First-principles data

r2SCAN+rVV10 gives the (1 0 0) facet of W<sub>4</sub>Mn (#87) (10.3 Å film) (remark: doubtful: it includes the strain energy of another functional's geometry) a surface energy of 3.78 J/m².
DFT (PBEsol) gives ordered Cs<sub>0.5</sub>Rb<sub>0.5</sub>NaZnS<sub>2</sub> (#5) a volume of 25.5 Å³ per atom.
r2SCAN-L gives LiTaRuSi (#216) a calculated smallest direct gap of 1.728 eV.
BEEF-vdW gives Al<sub>Ga</sub> (site 1 of 6) in InGa<sub>6</sub>P<sub>3</sub>As<sub>4</sub> (#8) (1 in 18) a calculated widest gap near the Fermi level of 0.670 eV and a calculated gap between filled and empty levels of 0.670 eV.
DFT (PBEsol) gives Cr<sub>2</sub>Mn<sub>3</sub>Al (#123) a density of states within about 0.4 eV of the Fermi level of 0.867 states/eV per atom.
hybrid DFT (HSE06) gives Zn<sub>i</sub><sup>0</sup> in LaCo<sub>2</sub>Zn<sub>5</sub> (#71) (32-atom cell, from the pure elements) (remark: doubtful: it includes the strain energy of another functional's geometry) a formation energy of 1.31 eV.
TASK gives the (1 0 0) facet of Ba<sub>2</sub>CoB<sub>2</sub>O<sub>6</sub> (#12) (12.5 Å film) (remark: not the ground state) a largest spin moment on one atom of 2.756 μB.
hybrid DFT (HSE06) gives NbCu<sub>2</sub>Zn<sub>3</sub> (#123) a calculated band gap of 0.00 eV.